Calculated properties

With a mean-field microkinetic model on RPBE//rev-vdW-DF2 (worse than guessing on published processes), we obtain for the thermal ALD recipe for Rh on Rh(111) (Rh(Me-amd)(CO)2 pulse, purge, CH3CH2OH pulse, purge) (doses: 10 Pa for 2 s then 100 Pa for 10 s, with 5 s purges, Me-amd: N,N'-dimethylacetamidinate) (remark: this model missed its lab check; the model has no sink for the precursor's carbon, so any that stays limits growth; unlimited, CVD-like growth from an endless supply of gas, with solid C favoured; not yet steady) a net Rh growth per cycle (400 °C) of 1.4 atoms/nm².